Computed values

(010)-oriented monoclinic SnGeBi2Se5 surface [Cm], slab thickness = 11.6 Å by optB86b-vdW -> E_vac − E_CBM 3.9 eV
triclinic GaS2 [P-1], two-dimensional crystal, 3-layer slab by rVV10 -> E_vac − E_CBM 4.3 eV
(100)-oriented tetragonal InP surface [P42/mnm], slab thickness = 14.3 Å by HSE12s -> E_vac − E_CBM 3.9 eV; vs observed: InP (F-43m): electron affinity = 4.3 eV ((100) face, cleaned and annealed surface, UV photoemission)
K2CdSiTe4, (100)-oriented film, approximately 13 Å thick, indexed in the ordered unit cell, with S on the outermost Te sites by rVV10 -> E_vac − E_CBM 3.7 eV